Computed values

- amorphous Ga-Zn-O with Ga:Zn = 1:5, Zn atom (bonded to 4 O; 2.81 Å from the defect) at interstitial H (charge -1; as a hydroxyl; nearest metals Zn at 2.2 Å, Zn at 2.4 Å, Zn at 2.4 Å, Zn at 2.4 Å and Zn at 2.8 Å): r2SCAN (remark: such values missed their lab check; a learned potential made the glass; it may ionize in a larger cell; metals trap two of the electrons, and in HSE06 such forms are almost never as stable as charge +1; includes a lasting rearrangement of the glass) C_Q(⁶⁷Zn) -12.9 MHz, EFG tensor asymmetry 0.76
- amorphous In-Zn-O with In:Zn = 1:2, Zn atom (bonded to 4 O; 3.29 Å from the defect) at interstitial H (charge +1; as a hydroxyl; nearest metals Zn at 2.3 Å, Zn at 2.5 Å, In at 2.7 Å, In at 2.7 Å and In at 2.7 Å): r2SCAN (remark: such values missed their lab check; a learned potential made the glass; the sign means little, as η is near 1) C_Q(⁶⁷Zn) -18.0 MHz, EFG tensor asymmetry 0.92